DFT results

formula; symmetry; case; functional; remark; result
RuAl; Pm-3m; free-standing 2.95 nm thick (110) film, 14 atomic layers, with 7.9 F atoms/nm² adsorbed in an ordered layer on the top face; r²SCAN; magnetic here, unlike the bulk, perhaps spuriously; "height of F above the film's highest atom 1.28 Å; shortest distance from adsorbed F to Al 1.97 Å"
hexagonal molybdenum phosphide; P-6m2, #187; freestanding 0.84 nm thick membrane with (10-10) surface orientation, made, asymmetric slab of 6 atomic layers, ordered F adlayer (9.7 atoms/nm²) on the P-terminated top surface; r²SCAN; -; "height of F above the film's highest atom 1.59 Å; shortest distance from adsorbed F to P 1.59 Å"
Cu; Fm-3m; free-standing 1.24 nm thick (111) film, 6 atomic layers, with 9 F atoms/nm² adsorbed in an ordered layer on the top face; r²SCAN; -; "height of F above the film's highest atom 1.33 Å; shortest distance from adsorbed F to Cu 1.95 Å"
tetragonal molybdenum disilicide; I4/mmm, #139; freestanding 1.13 nm thick membrane with (110) surface orientation, made, 5 layers of atoms, upper face decorated with ordered fluorine adatoms at an areal density of 5.6 nm⁻²; r²SCAN; -; "height of F above the film's highest atom 1.66 Å; shortest distance from adsorbed F to Si 1.66 Å"